Simulation summary

SrCaO2 in R-3m, 2 + 2 superlattice | rigid-ion Morse (force field) | incompressibility 95 GPa
Ni<sub>2</sub>AuCuCo in P4mm, 1/1 superlattice | MACE-MPA-0 (machine-learned potential) | incompressibility 157 GPa
SnInAu<sub>2</sub> in P-6m2, 1/1 superlattice | WC | incompressibility 90 GPa
WTaN in P4/nmm | PET-OMat-S (machine-learned potential) | incompressibility 317 GPa
In<sub>6</sub>ZrHf in I4mm, 1/1 superlattice | PET-OMat-S (machine-learned potential) | incompressibility 75 GPa
NbMoIr2Co4 in Pm, 1 + 1 superlattice | SevenNet-0 (machine-learned potential) | incompressibility 208 GPa
CrTiLiNaSe<sub>4</sub> in P2/m, 1/1 superlattice | MACE-MPA-0 (machine-learned potential) | incompressibility 47 GPa
MoTaC<sub>2</sub> in P-6m2, 1/1 superlattice | MACE-MPA-0 (machine-learned potential) | incompressibility 361 GPa
rock-salt YN | PET-OMat-S (machine-learned potential) | incompressibility 154 GPa
CuLiSr<sub>2</sub>P<sub>2</sub> in Pmm2, 2/2 superlattice | HSE06 | incompressibility 55 GPa
InCu<sub>4</sub>Sb in F-43m | MACE-MPA-0 (machine-learned potential) | incompressibility 84 GPa
VSc<sub>2</sub>PO<sub>8</sub> in P2/c, 2/2 superlattice | CHGNet 0.3.0 (machine-learned potential) | incompressibility 151 GPa
RhRuHf<sub>2</sub> in P4/mmm, 1/1 superlattice | PBEsol | incompressibility 205 GPa
AuCeSi in P6<sub>3</sub>mc | MACE-MPA-0 (machine-learned potential) | incompressibility 73 GPa
SrBaO<sub>2</sub> in P-6m2, 3/3 superlattice | PET-OMAD-S (machine-learned potential) | incompressibility 79 GPa
Ni<sub>4</sub>CoNb in F-43m | PET-OMat-S (machine-learned potential) | incompressibility 210 GPa